DFT results

PBEsol gives Cu<sub>3</sub>TeSe [#99] (1/1 superlattice) a DOS within ~0.4 eV of E<sub>F</sub> of 0.397 states/eV per atom.